Calculated properties

## N in place of one Al atom in the top plane of the Al-terminated NiAl(100) surface, N relaxes off the site
BEEF-vdW on rescaled rev-vdW-DF2 geometries results
remark: the same calculation in rev-vdW-DF2 missed its lab check on pure metals; the clean slab may be magnetic; metastable, as the impurity lies over 1 eV lower away from the site
substitution energy (N taken from gaseous NH3 minus 3/2 H2, Al returned to solid Al): 2.66 eV

## beta-gallium oxide, Bi-for-Ga substitution, 4i site, CN = 6 (O), mean d = 2.00 Å
r2SCAN with HSE06 band edges results
remark: a further charge may be stable
highest stable charge: 2 e
lowest stable charge: 0.00 e

## monoclinic hafnium oxide (P2₁/c), Fe-for-Hf substitution, ground-state structure at each charge state q
HSE06 results
remark: the supercell may bias an open shell's anisotropy; not checked against measurements
transition level above the valence band top at a hydrostatic volume change of -1.5% (-1/-2): 3.637 eV
transition level above the valence band top at a hydrostatic volume change of +1.5% (-1/-2): 3.447 eV
transition level above the valence band top at -2% biaxial strain in the (001) plane (-1/-2): 3.818 eV
transition level above the valence band top at +2% biaxial strain in the (001) plane (-1/-2): 3.303 eV
transition level above the valence band top at -1% strain under uniaxial stress along [100] (-1/-2): 3.605 eV
transition level above the valence band top at +1% strain under uniaxial stress along [100] (-1/-2): 3.464 eV

## a free-standing (100) film of 6 cation layers cut from polar orthorhombic (Pca21) ZrO2, polar axis c, with 2 HCl taken up on each face per 26 Å² cell
r2SCAN+rVV10 results
remark: not checked against measurements
polar displacement in the film's middle as a share of the bulk's (along the bulk's direction): 94 %
polar displacement of the cations relative to the anions in the film's middle (in-plane magnitude): 0.271 Å
polar displacement of the cations relative to the anions in the film's middle (out-of-plane magnitude): 0.000 Å

## TiCl₄ on Ge(111) whose top Ge atoms each carry one H, molecular adsorbate, areal density 0.80 nm⁻²
HSE06-D3//r2SCAN+rVV10 results
remark: not checked against measurements; the gap nearly closes, so it's sensitive to the cell and method
adsorption energy (negative if bound): -0.51 eV

## Cl adsorbed on clean Cu(110), coverage 2.8 nm⁻², lateral cell area of 0.72 nm²
r2SCAN+rVV10 results
remark: this method missed its lab check on level shifts
work function: 5.36 eV
change in work function from the unmodified surface: 0.82 eV

## HF on wurtzite ZnO(0001) hydroxylated with 5.6 bridging OH per square nanometre, coverage 0.92 per nm², reacted: split into F (on Zn) and H (on O), 1 F-H bond opened
r2SCAN+rVV10 results
remark: not checked against measurements; the slab has an unscreened polarization field; other products may be lower
reactive adsorption energy from the gas (negative if exothermic): -1.71 eV

## Al(N(CH₃)₂)I* dissociation to AlI* + N(CH₃)₂* on γ-TiAl(110) (Al-terminated)
rev-vdW-DF2 results
Al-N distance in the transition state (breaking bond): 3.41 Å
magnitude of the transition state's imaginary frequency (rigid slab): 65 cm-1
net Bader charge on the adsorbate in the transition state: -1.14 e
zero-point correction to the forward barrier: -0.04 eV